Computed values

[r2SCAN molecular dynamics] fluorinated monoclinic-HfO₂(001) slab with 7.6 bridging F atoms/nm², recoil ejection of Hf from the surface, kick 50° from the outward normal at a random open azimuth to the Hf atom, which has 4 Hf-O and 2 Hf-F bonds to the surface and lies 1.13 Å below the highest atom, 1.06 nm² cell at 0 K, one trajectory after a recoil of 36.23 eV, the departing fragment being the kicked atoms with any ligands that hung on them, less any that have broken away (remark: may be off, as the trajectory didn't conserve energy well): M_frag (atomic spheres) at 13.06 fs = 0.00 μB, M_frag (atomic spheres) at 25.58 fs = 0.00 μB, M_frag (atomic spheres) at 39.04 fs = 0.00 μB, M_frag (atomic spheres) at 53.55 fs = 0.00 μB, M_frag (atomic spheres) at 71.32 fs = 0.00 μB, M_frag (atomic spheres) at 92.56 fs = 0.00 μB
[r2SCAN molecular dynamics] fluorinated wurtzite ZnO(0001), with 5.6 bridging F per nm², recoil ejection of ZnF from the surface, E_kick = 6.233 eV away from the surface along its normal, on ZnF as a whole incl. bridging ligands, single run, 3 Zn-O, 1 Zn-F and 2 F-Zn anchoring bonds, Zn 1.10 Å below the topmost atom, 1.08 nm² cell, 0 K, fragment tracked as kicked atoms with attached ligands, dissociated ones removed (remark: may be off, as the trajectory didn't conserve energy well): M_frag (atomic spheres) at 198.92 fs = 0.00 μB